First-principles data

ωB97X-D3(BJ) run on gaseous PdMe2, name: dimethylpalladium finished: Pd–C distance (center to ligand) = 1.979 Å, C-Pd-C bond angle = 91 °
DFT (r2SCAN) run on the fcc Cu(111) / Pd3Si-terminated Fe2P-type Pd2Si(0001) junction, listed from the bottom up, matched at 7:1 surface cells, strained by up to 1.7%, each crystal's close-packed rows turned from the last one's by 10° (remark: this method missed its lab check; an idealized interface) finished: work of adhesion between bottom Cu and top Pd2Si = 2.41 J m⁻²
r2SCAN+rVV10 run on wurtzite GaN with Lu on 25% of the cation sites, stress-free, one quasi-random Ga36Lu12N48 cell finished: V per cation = 24.90 Å^3, c/a ratio = 1.583, mean wurtzite internal parameter u = 0.3846
scalar-relativistic r2SCAN run on an isolated pair of neutral Cu and Hf atoms, lowest electronic state found, classical scattering by the repulsive part of the potential, by centre-of-mass energy (remark: not checked against measurements) finished: diffusion cross section at 100 eV = 4.09 Å², diffusion cross section at 300 eV = 2.67 Å², diffusion cross section at 1000 eV = 1.56 Å², diffusion cross section at 3000 eV = 0.881 Å²
PBE0-D3(BJ)//ωB97X-D3(BJ) run on electron-induced heterolytic cleavage of gas-phase Zn(OAc) into the Zn cation and the OAc anion (remark: not checked against measurements) finished: thermochemical threshold at 0 K = 8.25 eV
r2SCAN+rVV10 run on P42/nmc tetragonal Hf0.5Zr0.5O2 containing 25% germanium on the metal sites, zero external stress, random alloy modelled by one Hf12Zr12Ge8O64 SQS (remark: the tetragonal cell is distorted, and is tetragonal only on average; the cell is held, and may deform if free) finished: effective polar phonon frequency ω_eff = 268 cm-1
LAK on r2SCAN geometries run on SnO2 (P42/mnm) with a substitutional selenium concentration of 1.1×10²¹ cm⁻³ (2.08% of the oxygen positions), periodic array of neutral dopants, at the undoped r2SCAN lattice, site symmetry m, no spin-orbit coupling (remark: the same calculation in HSE06 missed its lab check; another form is close in energy, and other methods may prefer it; other states lie between the host-like edges) finished: calculated dopant-induced band-gap change ΔEg between host-derived band edges = 0.206 eV
DFT (r2SCAN) run on amorphous 1:3:2 indium-gallium-zinc oxide, O atom (bonded to 1 Ga and 3 Zn; to 1 Ga and 2 Zn without the defect; 3.19 Å from the defect) at interstitial H (charge -1; as H on metal; nearest metals Ga at 1.6 Å, Ga at 2.4 Å, Zn at 2.4 Å, Ga at 2.8 Å and Zn at 2.9 Å) (remark: such values missed their lab check; a learned potential made the glass; usually not the lowest form at this charge; includes a lasting rearrangement of the glass) finished: nuclear quadrupole coupling constant C_Q of ¹⁷O = 3.38 MHz, electric-field-gradient (EFG) asymmetry η = 0.67
LC-ωPBE-D3(BJ)/SMD//B3LYP-D4 run on hydrolytic B-O cleavage of B(OH)2-OSi(OH)3 (a cluster representing borosilicate glass) by liquid water, in neat water with 3 additional explicit waters, associative route (remark: this method missed its lab check) finished: relative Gibbs energy of the post-reaction complex (25 °C, separated reactants as zero) = 15.2 kJ mol⁻¹
r2SCAN+rVV10 on r2SCAN geometries run on interstitial Li in amorphous Zn2SiO4, EF at midgap (remark: not checked against measurements; a learned potential made the glass) finished: equilibrium charge state = 1 e
transition-state theory on HSE06-D3(BJ)//r2SCAN+rVV10 run on OH-terminated amorphous SiO2 (4.1 OH nm⁻²), reaction RuCpEt(CO)2 → Ru(C5H5)Et(CO)* + CO (RuCpEt(CO)2 = dicarbonyl(cyclopentadienyl)(ethyl)ruthenium), 10 Pa gas pressure, 1.45 nm² cell (remark: r2SCAN+rVV10 missed its lab check on sticking probabilities; one patch of a glass that a learned potential made; the slab has a lower form; with estimated vibrations) finished: log10 of the net rate per site in s⁻¹ at 150 °C, ignoring competing reactions = -16.6, log10 of the net rate per site in s⁻¹ at 250 °C, ignoring competing reactions = -13.6, log10 of the net rate per site in s⁻¹ at 350 °C, ignoring competing reactions = -11.6, log10 of the net rate per site in s⁻¹ at 450 °C, ignoring competing reactions = -10.0
LAK on r2SCAN geometries run on amorphous InGaZnO4 (cooled at 3 K/ps), H atom (of a hydroxyl; nearest O at 0.980 and 2.28 Å; its O has Zn at 2.13 Å (which has 4 O), In at 2.20 Å (6 O), In at 2.20 Å (5 O)) at an O vacancy holding two H (charge +2; as one H on metal and a hydroxyl; the missing O was bonded to 2 In and 1 Ga; nearest metals Ga at 1.9 Å, In at 2.0 Å, In at 2.3 Å, Ga at 3.3 Å and Zn at 3.6 Å) (remark: such values missed their lab check, which had only other elements; a learned potential made the glass) finished: electric quadrupole coupling constant C_Q of the ²H nucleus = 0.258 MHz, electric-field-gradient (EFG) asymmetry η = 0.04
hybrid DFT (HSE06) run on Ge, interstitial calcium diffusion, path: the lowest for long-range travel, charge +2 finished: activation energy for migration = 1.45 eV
DFT (r2SCAN) run on monoclinic HfO2 [P21/c], N_O–H_i complex, lowest-energy configuration for each charge state (remark: not checked against measurements) finished: defect relaxation volume for q = 0 = 0.9 Å^3, biaxial strain coefficient of the formation energy, (001) plane, tensile strain positive, charge state q = 0 = -87 meV/%, strain derivative of the defect formation energy under uniaxial tension along [100], charge state 0 = -7 meV/%
transition-state theory on rev-vdW-DF2//r2SCAN+rVV10 (no better than guessing on published processes) run on bare Cu(111) versus methylated amorphous SiO2 (a model of SiOCH), with 2.8 Si-CH3 and 1.4 OH per nm², initial uptake of bis(cyclopentadienyl)cobalt with no inhibitor, p_precursor = 10 Pa (remark: this method missed its lab check on sticking probabilities; first steps on ideal surfaces, not a film's selectivity; one patch of a glass that a learned potential made; the slab may have a lower form; this approach missed its lab check on selectivity; uptake on Cu(111) may be too high) finished: log10 of the Cu(111)/SiOCH uptake rate ratio at 150 °C = 10.5, log10 of the Cu(111)/SiOCH uptake rate ratio at 250 °C = 7.4, log10 of the Cu(111)/SiOCH uptake rate ratio at 350 °C = 5.4
RPBE//rev-vdW-DF2 run on reaction Mo((CH3)3CN)(NH3)* → Mo((CH3)3CNH)(NH2)* on Mo/N-terminated β-Mo2N(001) (remark: this method puts whole depositions too far uphill; the program warned about an electronic state) finished: reaction energy at infinite separation of the adsorbed species = -0.89 eV